formula & system & method & remark & NQCC C_Q for ¹⁷O [MHz] & asymmetry parameter η of the electric field gradient tensor \\
\hline
amorphous InGaZnO4 of low density (5.53 g/cm³) & O atom (bonded to 3 Ga; 3.96 Å from the defect) at interstitial H (charge -1; as a hydroxyl; nearest metals Zn at 2.4 Å, Zn at 2.6 Å, In at 2.8 Å, Zn at 3.2 Å and In at 3.3 Å) & r2SCAN meta-GGA & such values missed their lab check; a learned potential made the glass; metals trap two of the electrons, and in HSE06 such forms are almost never as stable as charge +1 & 5.35 & 0.16 \\